## amorphous indium gallium zinc oxide with an atomic ratio of In:Ga:Zn = 3:1:1, In atom (neighbours O at 2.10, 2.14, 2.17, 2.19, 2.35 and 2.43 Å; nearest metal Ga at 2.87 Å; 2.62 Å from the defect) at interstitial H (charge +1; as a hydroxyl; nearest metals Zn at 2.3 Å, In at 2.6 Å, In at 2.6 Å, In at 2.6 Å and In at 3.0 Å)
HSE06 on r2SCAN geometries results
remark: such values missed their lab check, which had only other elements; a learned potential made the glass; the structure isn't a minimum in HSE06; includes a lasting rearrangement of the glass
quadrupole coupling constant C_Q of ¹¹⁵In: -250 MHz
EFG asymmetry parameter η: 0.69

## glassy In2O3, In atom (bonded to 4 O and 1 H; to 5 O without the defect; 1.96 Å from the defect) at interstitial H (charge -1; as H on metal; nearest metals In at 1.9 Å, In at 2.0 Å, In at 2.9 Å, In at 3.3 Å and In at 3.4 Å)
r2SCAN results
remark: such values missed their lab check, which had only other elements; a learned potential made the glass; the structure isn't a minimum in HSE06; usually not the lowest form at this charge; the sign means little, as η is near 1
quadrupole coupling constant C_Q of ¹¹⁵In: 218 MHz
EFG asymmetry parameter η: 0.91

## amorphous indium gallium zinc oxide with an atomic ratio of In:Ga:Zn = 5:1:3, In atom (bonded to 5 O; 3.99 Å from the defect) (the lower in coupling of 2 such) at an O vacancy holding two H (charge 0; as two H on metals; the missing O was bonded to 2 In and 2 Zn; nearest metals In at 2.1 Å, Zn at 2.3 Å, In at 2.4 Å, Zn at 2.6 Å and Zn at 3.7 Å)
HSE06 on r2SCAN geometries results
remark: such values missed their lab check, which had only other elements; a learned potential made the glass
quadrupole coupling constant C_Q of ¹¹⁵In: -170 MHz

## amorphous In-Ga-Zn oxide (In:Ga:Zn = 2:1:2), In atom (bonded to 6 O at 2.06 to 2.41 Å), defect-free, quenched sample 5
r2SCAN with semicore states results
remark: such values missed their lab check, which had only other elements; a learned potential made the glass
quadrupole coupling constant C_Q of ¹¹⁵In: 227 MHz

## amorphous indium gallium zinc oxide with an atomic ratio of In:Ga:Zn = 1:4:1, In atom (bonded to 5 O and 1 H; to 5 O without the defect; 1.90 Å from the defect) at an O vacancy holding one H (charge -1; as H on metal; the missing O was bonded to 1 In, 1 Ga and 1 Zn; nearest metals Ga at 1.5 Å, In at 1.8 Å, Zn at 2.3 Å, In at 3.4 Å and Ga at 3.6 Å)
r2SCAN results
remark: such values missed their lab check, which had only other elements; a learned potential made the glass; metals trap two of the electrons, and in HSE06 such forms are almost never as stable as charge +1
quadrupole coupling constant C_Q of ¹¹⁵In: -115 MHz
EFG asymmetry parameter η: 0.83

## a-InZnO (In:Zn = 1:2), In atom (bonded to 5 O; 3.68 Å from the defect) at an O vacancy holding one H (charge +1; as H on metal; the missing O was bonded to 3 Zn; nearest metals Zn at 1.7 Å, Zn at 1.8 Å, Zn at 2.7 Å, Zn at 2.9 Å and Zn at 3.2 Å)
r2SCAN results
remark: such values missed their lab check, which had only other elements; a learned potential made the glass
quadrupole coupling constant C_Q of ¹¹⁵In: 290 MHz
EFG asymmetry parameter η: 0.89

## amorphous indium gallium zinc oxide with an atomic ratio of In:Ga:Zn = 3:1:2, In atom (bonded to 6 O; 3.44 Å from the defect) at interstitial H (charge +1; as a hydroxyl; nearest metals Ga at 2.3 Å, In at 2.7 Å, In at 2.7 Å, In at 2.9 Å and In at 2.9 Å)
r2SCAN results
remark: such values missed their lab check, which had only other elements; a learned potential made the glass; includes a lasting rearrangement of the glass
quadrupole coupling constant C_Q of ¹¹⁵In: -186 MHz
EFG asymmetry parameter η: 0.37

## a-InGaO (In:Ga = 2:1), In atom (bonded to 6 O; 3.37 Å from the defect) at an O vacancy (charge +2; the missing O was bonded to 2 In and 1 Ga; nearest metals Ga at 2.0 Å, In at 2.0 Å, In at 2.5 Å, In at 3.4 Å and In at 3.4 Å)
HSE06 on r2SCAN geometries results
remark: such values missed their lab check, which had only other elements; a learned potential made the glass
quadrupole coupling constant C_Q of ¹¹⁵In: 113 MHz

## amorphous In-Ga oxide (In:Ga = 1:2), In atom (bonded to 5 O at 2.07 to 2.15 Å), defect-free, quenched sample 5
LAK on r2SCAN geometries results
remark: such values missed their lab check, which had only other elements; a learned potential made the glass
quadrupole coupling constant C_Q of ¹¹⁵In: 272 MHz

## amorphous In-Ga-Zn oxide (In:Ga:Zn = 2:1:1), In atom (neighbours O at 2.14, 2.16, 2.16, 2.18 and 2.20 Å; H at 1.92 Å; nearest metal Zn at 2.86 Å; 1.92 Å from the defect) at an O vacancy holding one H (charge +1; as H on metal; the missing O was bonded to 3 In and 1 Zn; nearest metals In at 2.0 Å, Zn at 2.0 Å, In at 2.3 Å, In at 2.4 Å and Ga at 3.2 Å)
LAK on r2SCAN geometries results
remark: such values missed their lab check, which had only other elements; a learned potential made the glass; the sign means little, as η is near 1
quadrupole coupling constant C_Q of ¹¹⁵In: 110 MHz
EFG asymmetry parameter η: 0.98

## amorphous indium gallium zinc oxide with an atomic ratio of In:Ga:Zn = 10:1:1, In atom (bonded to 6 O at 2.16 to 2.28 Å), quenched, defect-free, sample ID 7
r2SCAN with semicore states results
remark: such values missed their lab check, which had only other elements; a learned potential made the glass
quadrupole coupling constant C_Q of ¹¹⁵In: -140 MHz

## amorphous In-Ga-Zn oxide (In:Ga:Zn = 2:3:1), In atom (bonded to 6 O; 3.99 Å from the defect) at an O vacancy with one H 2.1 Å away (charge -1; as H on metal; the missing O was bonded to 1 In and 2 Ga; the metals nearest to the vacant site are Ga at 1.6 Å, Ga at 1.6 Å, In at 2.3 Å, Ga at 3.5 Å and Ga at 3.8 Å)
HSE06 on r2SCAN geometries results
remark: such values missed their lab check, which had only other elements; a learned potential made the glass; metals trap two of the electrons, and in HSE06 such forms are almost never as stable as charge +1
quadrupole coupling constant C_Q of ¹¹⁵In: -66 MHz

## a-InZnO (In:Zn = 1:3), In atom (bonded to 5 O; 3.21 Å from the defect) at an O vacancy with one H 2.4 Å away (charge -1; as H on metal; the missing O was bonded to 1 In and 3 Zn; the metals nearest to the vacant site are In at 1.7 Å, Zn at 1.8 Å, Zn at 2.0 Å, Zn at 2.3 Å and In at 3.3 Å)
HSE06 on r2SCAN geometries results
remark: such values missed their lab check, which had only other elements; a learned potential made the glass; it may ionize in a larger cell; metals trap two of the electrons, and in HSE06 such forms are almost never as stable as charge +1
quadrupole coupling constant C_Q of ¹¹⁵In: 111 MHz

## amorphous indium gallium zinc oxide with an atomic ratio of In:Ga:Zn = 1:3:6, In atom (bonded to 5 O; 3.52 Å from the defect) at an O vacancy (charge 0; the missing O was bonded to 3 In and 1 Zn; nearest metals In at 2.0 Å, Zn at 2.4 Å, In at 2.5 Å, In at 2.5 Å and In at 3.0 Å)
r2SCAN results
remark: such values missed their lab check, which had only other elements; a learned potential made the glass; it may ionize in a larger cell
quadrupole coupling constant C_Q of ¹¹⁵In: -120 MHz
EFG asymmetry parameter η: 0.52

## a-InGaO (In:Ga = 1:5), In atom (bonded to 6 O; 2.79 Å from the defect) at interstitial H (charge +1; as a hydroxyl; nearest metals Ga at 2.5 Å, In at 2.6 Å, Ga at 2.6 Å, Ga at 2.7 Å and In at 2.8 Å)
HSE06 on r2SCAN geometries results
remark: such values missed their lab check, which had only other elements; a learned potential made the glass
quadrupole coupling constant C_Q of ¹¹⁵In: 144 MHz

## a-InZnO (In:Zn = 2:1), In atom (bonded to 5 O; to 6 O without the defect; 3.89 Å from the defect) at interstitial H (charge +1; as a hydroxyl; nearest metals Zn at 2.5 Å, In at 2.6 Å, In at 2.6 Å, Zn at 2.7 Å and In at 2.8 Å)
HSE06 on r2SCAN geometries results
remark: such values missed their lab check, which had only other elements; a learned potential made the glass
quadrupole coupling constant C_Q of ¹¹⁵In: 174 MHz

## amorphous indium gallium zinc oxide with an atomic ratio of In:Ga:Zn = 3:2:1, In atom (bonded to 6 O; 3.81 Å from the defect) at an O vacancy (charge +2; the missing O was bonded to 4 In; nearest metals In at 2.4 Å, In at 2.4 Å, In at 2.6 Å, In at 2.7 Å and Ga at 3.3 Å)
r2SCAN results
remark: such values missed their lab check, which had only other elements; a learned potential made the glass; includes a lasting rearrangement of the glass
quadrupole coupling constant C_Q of ¹¹⁵In: -339 MHz
EFG asymmetry parameter η: 0.46

## a-InZnO (In:Zn = 5:1), In atom (bonded to 6 O; 3.13 Å from the defect) at an O vacancy (charge +2; the missing O was bonded to 4 In; nearest metals In at 2.1 Å, In at 2.4 Å, In at 2.6 Å, In at 3.1 Å and In at 3.1 Å)
HSE06 on r2SCAN geometries results
remark: such values missed their lab check, which had only other elements; a learned potential made the glass
quadrupole coupling constant C_Q of ¹¹⁵In: 220 MHz

## amorphous indium gallium zinc oxide with an atomic ratio of In:Ga:Zn = 2:1:3, In atom (bonded to 5 O; 3.15 Å from the defect) at an O vacancy holding two H (charge 0; as two H on metals; the missing O was bonded to 3 In and 1 Zn; nearest metals In at 2.0 Å, In at 2.1 Å, Zn at 2.5 Å, In at 2.6 Å and Zn at 3.2 Å)
r2SCAN results
remark: such values missed their lab check, which had only other elements; a learned potential made the glass
quadrupole coupling constant C_Q of ¹¹⁵In: 184 MHz
EFG asymmetry parameter η: 0.63

## amorphous indium gallium zinc oxide with an atomic ratio of In:Ga:Zn = 4:1:1, In atom (bonded to 5 O at 2.05 to 2.19 Å) (the higher in coupling of 2 such), quenched, defect-free, sample ID 5
r2SCAN with semicore states results
remark: such values missed their lab check, which had only other elements; a learned potential made the glass
quadrupole coupling constant C_Q of ¹¹⁵In: 271 MHz

## amorphous In-Ga-Zn oxide (In:Ga:Zn = 1:2:1), In atom (bonded to 4 O; to 6 O without the defect; 3.82 Å from the defect) at an O vacancy holding one H (charge -1; as H on metal; the missing O was bonded to 1 In and 2 Ga; nearest metals Ga at 1.9 Å, Ga at 1.9 Å, Zn at 3.0 Å, Ga at 3.1 Å and Ga at 3.2 Å)
r2SCAN results
remark: such values missed their lab check, which had only other elements; a learned potential made the glass; it may ionize in a larger cell; metals trap two of the electrons, and in HSE06 such forms are almost never as stable as charge +1; includes a lasting rearrangement of the glass
quadrupole coupling constant C_Q of ¹¹⁵In: 231 MHz
EFG asymmetry parameter η: 0.30

## amorphous In-Ga-Zn oxide (In:Ga:Zn = 1:1:2), In atom (bonded to 5 O; 2.26 Å from the defect) at an O vacancy (charge +2; the missing O was bonded to 2 In and 2 Zn; nearest metals Zn at 1.8 Å, In at 2.3 Å, In at 2.3 Å, Zn at 2.8 Å and Ga at 3.3 Å)
HSE06 on r2SCAN geometries results
remark: such values missed their lab check, which had only other elements; a learned potential made the glass
quadrupole coupling constant C_Q of ¹¹⁵In: 260 MHz

## a-InGaO (In:Ga = 3:1), In atom (bonded to 5 O at 2.04 to 2.22 Å), quenched, defect-free, sample ID 5
LAK on r2SCAN geometries results
remark: such values missed their lab check, which had only other elements; a learned potential made the glass
quadrupole coupling constant C_Q of ¹¹⁵In: 277 MHz

## a-InGaO (In:Ga = 1:1), In atom (bonded to 5 O; to 6 O without the defect; 2.70 Å from the defect) at an O vacancy (charge +2; the missing O was bonded to 3 In and 1 Ga; nearest metals In at 2.4 Å, In at 2.5 Å, Ga at 2.7 Å, In at 2.7 Å and Ga at 3.2 Å)
r2SCAN results
remark: such values missed their lab check, which had only other elements; a learned potential made the glass; the structure isn't a minimum in HSE06
quadrupole coupling constant C_Q of ¹¹⁵In: -119 MHz
EFG asymmetry parameter η: 0.72